Simulation summary

Within RPBE, a Si dangling bond (backed by two Si and one O) near the interface of SiO2 on Si(001) (1.2 Å into the Si from interface 1, total charge 0, reaction: Si-Cl + H2O → Si-OH + HCl) (remark: one path at one site in one model; an end point may not be fully relaxed; not checked against measurements) is found to have an initial state (IS) energy with the noninteracting neutral passivated defect and H2O gas molecule as the reference of -0.14 eV, a TS energy vs. isolated neutral passivated site + H2O(g) of 1.47 eV and an energy of the final state with respect to the neutral passivated site alone and a free H2O molecule of 1.33 eV.
Within HSE06 hybrid DFT, a Si dangling bond (backed by two Si and one Ge, a centre of the Pb family) near the interface of SiO2 on Si0.5Ge0.5(001) strained to Si (0.9 Å into the Si0.5Ge0.5 from interface 1, total charge 0, reaction: Si-Cl + H2O → Si-OH + HCl) (remark: one path at one site in one model; not checked against measurements) is found to have an initial state (IS) energy with the noninteracting neutral passivated defect and H2O gas molecule as the reference of 0.35 eV, a TS energy vs. isolated neutral passivated site + H2O(g) of 0.99 eV and an energy of the final state with respect to the neutral passivated site alone and a free H2O molecule of 0.80 eV.